Calculated properties

KZr10O2N9 (R-3m)
functional: r2SCAN
E_f: -2.08 eV per atom

Ta3V2Si3B (P63/mcm)
functional: LDA
E_f: -0.75 eV per atom

magnesium mercury selenide (Mg3HgSe4) (Pmn2_1, #31)
functional: r2SCAN+rVV10
E_f: -1.14 eV per atom

Hf3ZrNi4 (Pmm2)
functional: r2SCAN
E_f: -0.49 eV per atom

La22EuThCu24Bi32 (I-4, #82)
functional: r2SCAN+rVV10
E_f: -0.77 eV per atom

Mg3Se2S (P-3m1)
functional: r2SCAN+rVV10
E_f: -1.54 eV per atom

HP-vanadyl diphosphate
functional: r2SCAN
E_f: -2.48 eV per atom

BeCN2 (Pna2_1, #33)
functional: r2SCAN
E_f: -0.47 eV per atom

potassium zinc sulfide (K2ZnS2) (Ibam, #72)
functional: r2SCAN
E_f: -1.27 eV per atom

Ga12SbAs2P9 (Cm)
functional: r2SCAN+rVV10
E_f: -0.44 eV per atom

In2Si2O7 (Fd-3m)
functional: r2SCAN
E_f: -2.40 eV per atom

IrPSe (P2_13, #198)
functional: r2SCAN+rVV10
E_f: -0.75 eV per atom

α-thorium dicarbide
functional: r2SCAN
E_f: -0.39 eV per atom
measured: formation enthalpy -122.2 kJ/mol (monoclinic, 298 K)

Sr3ONF (P2_1/m, #11)
functional: HSE06
E_f: -2.17 eV per atom

K2Sc9Te12 (P-31m)
functional: r2SCAN+rVV10
E_f: -1.42 eV per atom

Na2Cu(SO4)2 (C2/m, #12)
functional: r2SCAN+U
E_f: -1.72 eV per atom